DFT results

Crystal	Symmetry	Case	Functional	Remark	Formation energy [eV]
CaLa2Zn3	P4/mmm	neutral Zn-on-La antisite, 24-atom cell, from the pure elements	TM	doubtful: it includes the strain energy of another functional's geometry	1.01
Ir3Pt	I4/mmm	neutral C interstitial, 32-atom cell, Pt-rich	GGA-PBEsol	-	2.11
Mn10Ge3Si3	P-62m	neutral point defect Ge_Si, 32-atom host supercell, chemical potentials taken from the elemental phases	HSE06	doubtful: it includes the strain energy of another functional's geometry	0.38
MgPb2SnTe4	P2/m	neutral point defect Mg_i, 32-atom host supercell, chemical potentials taken from the elemental phases	GGA-PBEsol	doubtful	0.83